Calculated properties

According to r2SCAN+D3(BJ), Al substituting for Zn (Al_{Zn}) (site 1 of 3) in Mg₂Zn₅O₇ [C2/m, monoclinic] (1 out of 15) (remark: doubtful) has a substitution energy of -1.63 eV.
According to WC, Pt2PdNi3 [P3m1] has a magnetic moment of 0.50 μB per atom.
At the MACE-MPA-0 (machine-learned potential) level, a neutral In self-interstitial (Inᵢ) in Ag₅ZnIn [P4/mmm, tetragonal] (28-site supercell, all Δμ = 0 relative to the elemental phases) (remark: doubtful: a label or description may not fit the structure that was computed) shows a formation energy of -0.45 eV.
At the DFT (LDA) level, the (010) surface plane of InGaAs₂ [Pmc2₁, orthorhombic] (14.4 Å slab) shows an electron affinity of 4.57 eV.
At the r2SCAN+D3(BJ)-ATM level, Sb substituting for S (Sb_{S}) (site 3 of 3) in HfS₃ [P2₁/m, monoclinic] (1 out of 24) (remark: doubtful: it includes the strain energy of another functional's geometry) shows a substitution energy of 3.98 eV.
According to r2SCAN+SOC, the (100) surface plane of YPd₃Au₄ [Immm, orthorhombic] (7.9 Å slab) (remark: doubtful: it includes the strain energy of another functional's geometry) has a surface energy of 1.39 J/m².
At the SOGGA11 level, a neutral Zn vacancy (site 3 of 8) in Zn8SSe7 [P3m1] (48-atom cell) (remark: doubtful: the moment doesn't fit the electron count, so bands are partly filled on this k-mesh) shows a net spin moment of the cell of 0.606 μB and a largest spin moment on one atom of 0.068 μB.
At the AM05 level, the (001) surface of TeSe [P212121] (16.8 Å film) (remark: doubtful: it includes the strain energy of another functional's geometry) shows a surface energy of 0.10 J/m².
At the r2SCAN+SOC level, the (101̄0) surface plane of Y₂RuIn₃ [P6₃/mmc, hexagonal] (5.0 Å slab) shows a density of states within about 0.2 eV of the Fermi level of 0.736 states/eV per atom.
According to optB88-vdW, Br substituting for Se (Br_{Se}) (site 1 of 3) in TaW₃S₂Se₆ [Pmm2, orthorhombic] (1 out of 12) (remark: doubtful: it includes the strain energy of another functional's geometry) has a substitution energy of 0.53 eV.
According to r2SCAN+D4, the (101) surface of BeCu2I4 [I-42m] (5.3 Å film) has a calculated band gap of 3.29 eV.
At the DFT-r2SCAN level, the (110) surface plane of Sn₄GeTe₅ [I4, tetragonal] (13.9 Å slab) shows a surface energy of 0.22 J/m².
At the HSEsol level, neutral Si on the Ga site (Si_{Ga}) (4-fold site) in La₂Au₄Ga₃Si [P4̄m2, tetragonal] (30-atom supercell) shows a density of states within about 0.4 eV of the Fermi level of 0.397 states/eV per atom.
According to r2SCAN+rVV10, CdZn₃SeTe₃ [R3m, rhombohedral] has a calculated widest gap near the Fermi level of 1.379 eV and a calculated gap between filled and empty levels of 1.379 eV.
At the DFT-HSE06 level, Sn substituting for Ge (Sn_{Ge}) in Ni₂Ge [P6₃/mmc, hexagonal] (1 out of 12) shows a substitution energy of 0.50 eV.
At the DFT-r2SCAN level, Pt substituting for Ir in Cr3Ir [Pm-3n] (1 in 8) shows a density of states within about 0.4 eV of the Fermi level of 1.307 states/eV per atom.